DFT results

Crystal & Space group & Case & Functional & Result \\
\hline
Sn2O3 & P21/c & interstitial H & the study of a defect (r2SCAN+rVV10, against HSE06's band edges) & E_f(defect) at EF = (EV + EC)/2 for the most favorable chemical potentials 0.99 eV \\
Hf3Se5 & #157 & - & vdW-DF-cx & volume per atom 26.2 A^3/atom \\